Fe3PdPt3Ni5 (Pmmm) by MACE-MPA-0 (machine-learned potential) (remark: without LO-TO splitting) -> maximum zone-center phonon frequency (no LO-TO splitting) 245 cm⁻¹
Sr6Ru2ZnO12 (C2/m), +2.4% biaxial strain in the (001) plane by DFT-PBEsol -> strain-induced change in total energy 9.444 meV atom⁻¹, ⟨σ∥⟩ (tension positive) 4.593 GPa
rutile-type iridium oxide, (001) biaxial strain, ε = +0.75% by DFT-PBEsol -> lowest zone-centre optic mode frequency (negative when imaginary) 177.0 cm⁻¹
tin carbide (P63mc) by DFT-PBEsol -> theoretical density 6.811 g/cc, mean distance to the closest neighbouring atom 2.179 Å, a-axis lattice constant 3.558 Å, unit-cell edge length c 23.26 Å, ⟨d⟩ from the Sn site to its 4 NNs 2.179 Å
Li9Ge4 (P63/mmc), shear strain of +1.12% between the [1-100] and [11-20] directions by DFT-PBEsol -> near-Fermi-level density of states (DOS, window half-width ≈ 0.4 eV) 0.203 states/eV per atom
ferric titanate (Cmc21), uniaxially strained by -3% along [100] by PET-OMat-S (machine-learned potential) -> strain-induced change in total energy 6.116 meV atom⁻¹, uniaxial normal stress (compression negative) -5.377 GPa
hafnium titanate (I-4m2), (001) biaxial strain, ε = -1% by GW (G₀W₀@PBE) -> theoretical smallest valence-to-conduction band gap at the same k-point 4.381 eV
cobalt aluminide (P-6m2) by rSCAN -> magnetic moment 0.45 μ_B/atom
Li6PtPb2 (P-62m) by MACE-MPA-0 (machine-learned potential) -> incompressibility 30 GPa
SrZrO2Te (P4/mmm) by r2SCANh -> theoretical Eg 2.75 eV
zinc-blende SnGe, under 3 GPa by DFT (LDA) -> DOS at the Fermi level 0.016 states/eV per atom
boron nitride, two-dimensional crystal, ε = +2.4% along the shortest lattice translation, zero transverse strain by non-SCC DFTB+LJ (tight binding) -> lowest zone-centre optic mode frequency (negative when imaginary) 709.5 cm⁻¹
RbLiTaNbO6 (R3), constrained to the KLiTaNbO6 lattice by DFT-PBE (remark: doubtful) -> hole eff. mass (directional harmonic avg.) 1.927 mₑ
Ta2NS (Amm2) by DFT-PBE -> average volume per atom 14.2 Å3/atom
Cd2BeS2Se (Imm2) by DFT-PBE -> average volume per atom 22.8 Å3/atom
Mg2SnGeO6 (R3), +2% uniaxial strain along [11-20] by DFT-PBE -> a-axis lattice constant 5.176 Å, unit-cell edge length c 13.98 Å, theoretical density 5.091 g/cc, mean distance to the closest neighbouring atom 1.980 Å, shortest Ge–neighbor distance in the first coordination shell 1.899 Å, maximum first-shell Ge–neighbour separation r_max 2.015 Å
Ge3Si (R3m), (10-10) biaxial strain, ε = -3% by PW91 -> average volume per atom 22.0 Å3/atom
Na4LiF5 (I4/mmm) by DFT-PBEsol (remark: doubtful) -> hole eff. mass (directional harmonic avg.) 4.114 mₑ
SiSn (R-3m), (11-20) biaxial strain, ε = +2% by PET-OMat-S (machine-learned potential) (remark: without LO-TO splitting) -> maximum zone-center phonon frequency (no LO-TO splitting) 413 cm⁻¹
tetragonal barium titanate, (110) biaxial strain, ε = +1.2% by DFT-PBE -> (110) out-of-plane strain -0.565 %
Cu4ICl3 (P-43m), -3% biaxial strain in the (111) plane by DFT-r2SCAN (remark: without LO-TO splitting) -> maximum zone-center phonon frequency (no LO-TO splitting) 237 cm⁻¹
Ti5Te2Se2 (C2/m), -2.4% biaxial strain in the (100) plane by DFT-PBEsol -> a-axis lattice constant 13.79 Å, cell parameter along the b axis 3.454 Å, unit-cell edge length c 9.319 Å, theoretical density 6.558 g/cc, mean distance to the closest neighbouring atom 2.599 Å, shortest Te–neighbor distance in the first coordination shell 2.740 Å
Sc2O3 (R3m), -1.2% uniaxial strain along [11-20] by DFT-PBE -> hole eff. mass (directional harmonic avg.) 0.946 mₑ, strain-induced change in total energy 0.814 meV atom⁻¹, uniaxial normal stress (compression negative) -1.642 GPa
tin (Imma), (001) biaxial strain, ε = -3% by DFT (LDA) -> near-Fermi-level density of states (DOS, window half-width ≈ 0.2 eV) 0.422 states/eV per atom, mean Fermi velocity ⟨vF⟩ 13.20 10⁵ m/s